Within DFT-PBE, La4Fe3Sn8 (space group Pmm2) is found to have a lattice parameter a of 4.668 Å, a unit-cell parameter b of 4.700 Å and a c lattice constant of 17.52 Å.
Zn3InAlO6 (space group R3m, no. 160) was studied in DFT-r2SCAN, where its lattice parameter a equals 3.249 Å, its c lattice constant equals 41.28 Å, its theoretical density equals 5.729 g/cm^3 and its average nearest-neighbor distance ⟨d_NN⟩ equals 1.950 Å.
Within DFT-r2SCAN, an isolated sheet of Sb2OS2 (+1.2% uniaxial strain in its plane, at right angles to a shortest lattice vector) is found to have a lattice parameter a of 4.053 Å, a unit-cell parameter b of 10.35 Å, an average nearest-neighbor distance ⟨d_NN⟩ of 2.275 Å, a z_max − z_min of the atomic positions of 3.070 Å, a shortest S–neighbor distance in the first coordination shell of 2.416 Å and a d_max from S to its first coordination shell of 2.726 Å.
Measurements on Rh (Fm-3m) find a density of 12.44 g/cm³ (at STP). Within DFT-PBEsol, hcp Rh is found to have a lattice parameter a of 2.688 Å, a c lattice constant of 4.329 Å, a theoretical density of 12.62 g/cm^3 and an average nearest-neighbor distance ⟨d_NN⟩ of 2.663 Å.
K2PbSnI6 (space group P4/mmm, no. 123) was studied in DFT-PBE, where its lattice parameter a equals 6.324 Å, its c lattice constant equals 12.64 Å, its theoretical density equals 3.828 g/cm^3 and its average nearest-neighbor distance ⟨d_NN⟩ equals 3.397 Å.
ordered Sn0.5Si0.5O2 (space group Pc, no. 7) (+4.5% biaxial strain in the (001) plane) was studied in DFT-r2SCAN, where its lattice parameter a equals 5.472 Å, its unit-cell parameter b equals 5.542 Å, its c lattice constant equals 9.078 Å, its theoretical density equals 3.180 g/cm^3, its average nearest-neighbor distance ⟨d_NN⟩ equals 1.677 Å and its shortest O–neighbor distance in the first coordination shell equals 1.624 Å.
When Te (P3221) is measured, a = 4.46 Å (trigonal) and the density is 6.24 g/cm³ (hexagonal-rhombohedral, metallic). Within PBE+D3(BJ), trigonal Te (space group P3221) is found to have a lattice parameter a of 4.310 Å, a c lattice constant of 5.975 Å, a theoretical density of 6.614 g/cm^3, an average nearest-neighbor distance ⟨d_NN⟩ of 2.916 Å, a shortest Te–neighbor distance in the first coordination shell of 2.916 Å and a d_max from Te to its first coordination shell of 2.916 Å.
ordered Ni2In1.5Al1.5 (space group P2/m, no. 10) (-2.4% uniaxial strain along [100]) was studied in DFT-PBE, where its lattice parameter a equals 5.047 Å, its unit-cell parameter b equals 4.225 Å, its c lattice constant equals 7.450 Å, its theoretical density equals 6.901 g/cm^3, its average nearest-neighbor distance ⟨d_NN⟩ equals 2.470 Å and its shortest Ni–neighbor distance in the first coordination shell equals 2.411 Å.
In experiments on unstrained NiTeSe (kitkaite, P-3m1), the density is 7.19 g/cm³ (calculated from cell). Within DFT-PBEsol, NiTeSe (space group P3m1) (+2% uniaxial strain along [0001]) is found to have a lattice parameter a of 3.682 Å, a c lattice constant of 5.003 Å, a theoretical density of 7.500 g/cm^3, an average nearest-neighbor distance ⟨d_NN⟩ of 2.455 Å, a shortest Se–neighbor distance in the first coordination shell of 2.418 Å and a d_max from Se to its first coordination shell of 2.418 Å.
Within DFT-PBE, Hf4Mo2BN (space group P-3m1, no. 164) (at 4 GPa) is found to have a lattice parameter a of 3.170 Å, a c lattice constant of 14.43 Å, a theoretical density of 12.31 g/cm^3, an average nearest-neighbor distance ⟨d_NN⟩ of 2.443 Å, a shortest B–neighbor distance in the first coordination shell of 2.343 Å and a d_max from B to its first coordination shell of 2.343 Å.
Within PBE+U, Mn11NiO16 (space group P2, no. 3) is found to have a lattice parameter a of 6.331 Å, a unit-cell parameter b of 8.174 Å, a c lattice constant of 6.365 Å and a ∠(a, c) of the conventional cell of 97.90 °.
Hf4ZrW3C8 (space group Cm) was studied in DFT-PBEsol, where its lattice parameter a equals 20.83 Å, its unit-cell parameter b equals 3.185 Å, its c lattice constant equals 5.543 Å, its theoretical density equals 13.18 g/cm^3, its average nearest-neighbor distance ⟨d_NN⟩ equals 2.210 Å and its ∠(a, c) of the conventional cell equals 95.37 °.
Within DFT-r2SCAN, Zr7N4O8 (space group P-1) is found to have a lattice parameter a of 6.167 Å, a unit-cell parameter b of 6.222 Å, a c lattice constant of 6.426 Å, a theoretical density of 5.831 g/cm^3 and an average nearest-neighbor distance ⟨d_NN⟩ of 2.101 Å.
Within PBE+D3(BJ), ordered NbS0.5Se1.5 (space group P-6m2, no. 187) (+1.5% biaxial strain in the (0001) plane) is found to have a lattice parameter a of 3.449 Å, a c lattice constant of 24.61 Å, a theoretical density of 5.960 g/cm^3, an average nearest-neighbor distance ⟨d_NN⟩ of 2.563 Å, a shortest Se–neighbor distance in the first coordination shell of 2.600 Å and a d_max from Se to its first coordination shell of 2.619 Å.
In the lab, unstrained ZrTe2 (P-3m1) shows a density of 6.38 g/cm³. In the lab, unstrained ZrTe2 (hexagonal, P-3m1) shows a = 3.952, c = 6.66 Å. Within PBE+D3(BJ), ZrTe2 (space group P-3m1, no. 164) (+1% biaxial strain in the (0001) plane) is found to have a lattice parameter a of 3.916 Å, a c lattice constant of 6.509 Å, a theoretical density of 6.656 g/cm^3, an average nearest-neighbor distance ⟨d_NN⟩ of 2.894 Å, a shortest Zr–neighbor distance in the first coordination shell of 2.894 Å and a d_max from Zr to its first coordination shell of 2.894 Å.
TiNb2N3 (space group C2/m, no. 12) (+1.5% biaxial strain in the (001) plane) was studied in DFT-PBEsol, where its lattice parameter a equals 10.34 Å, its unit-cell parameter b equals 3.086 Å, its c lattice constant equals 8.639 Å, its theoretical density equals 7.413 g/cm^3, its average nearest-neighbor distance ⟨d_NN⟩ equals 2.134 Å and its shortest Ti–neighbor distance in the first coordination shell equals 2.098 Å.